{"formula": "ZrTi₂C₃", "sg": "P3̄m1", "case": "(101̄0)-oriented surface, 8.2-Å-thick slab", "xc": "PBE", "density of states N(E) averaged over approximately E_F ± 0.2 eV [states/eV per atom]": 0.631}
{"formula": "ScNbInC", "sg": "P6₃mc", "xc": "r²SCAN", "density of states N(E) averaged over approximately E_F ± 0.2 eV [states/eV per atom]": 0.302}
{"formula": "alpha-Sr₂VO₄", "sg": "I4/mmm", "xc": "revPBE", "density of states N(E) averaged over approximately E_F ± 0.2 eV [states/eV per atom]": 0.349, "spin polarization near the Fermi level [%]": 86.13, "largest single-site spin moment (m_max) [μB]": 0.838}
{"formula": "Hf₂TiCN₂", "sg": "P3m1", "case": "(112̄0)-oriented surface, 7.9-Å-thick slab", "xc": "r²SCAN", "remark": "doubtful", "density of states N(E) averaged over approximately E_F ± 0.2 eV [states/eV per atom]": 0.364}
{"formula": "Ca2N", "sg": "R-3m", "case": "(11-20) surface, 3.6 Å film", "xc": "PBEsol", "density of states N(E) averaged over approximately E_F ± 0.2 eV [states/eV per atom]": 0.390}
{"formula": "TiNiSi₂", "case": "thin film exposing the (100) face, ~8 Å thick, indexed on the ordered crystal's axes", "xc": "rSCAN", "density of states N(E) averaged over approximately E_F ± 0.2 eV [states/eV per atom]": 0.425}
{"formula": "LaIrGe₃", "sg": "I4mm", "case": "(100)-oriented surface, 6.7-Å-thick slab", "xc": "rev-vdW-DF2", "density of states N(E) averaged over approximately E_F ± 0.2 eV [states/eV per atom]": 0.396}
{"formula": "Au", "sg": "Fm-3m", "case": "(111) surface, 21.2 Å film", "xc": "PBEsol+D3", "density of states N(E) averaged over approximately E_F ± 0.2 eV [states/eV per atom]": 0.249}
{"formula": "HfIr3", "case": "(111) film, about 9 Å thick, with V for the outermost Hf", "xc": "revPBE", "density of states N(E) averaged over approximately E_F ± 0.2 eV [states/eV per atom]": 1.128}
{"formula": "Co3Se4", "sg": "C2/m", "case": "(001) surface, 5.3 Å film", "xc": "rSCAN", "density of states N(E) averaged over approximately E_F ± 0.2 eV [states/eV per atom]": 0.698, "spin polarization near the Fermi level [%]": -8.78, "largest single-site spin moment (m_max) [μB]": 1.097}
{"formula": "NiCuAl₂", "sg": "P4/mmm", "case": "(110)-oriented surface, 10.4-Å-thick slab", "xc": "PBE", "density of states N(E) averaged over approximately E_F ± 0.2 eV [states/eV per atom]": 0.357}
{"formula": "CaFe2PAs", "sg": "I4mm", "case": "(100) surface, 5.7 Å film", "xc": "PBE", "remark": "doubtful", "density of states N(E) averaged over approximately E_F ± 0.2 eV [states/eV per atom]": 0.925}